Computed values

- rhombohedral AlGaS3 (space group R3m): N12 (remark: doubtful) direction-averaged hole mass mh (harmonic mean) 0.653 mₑ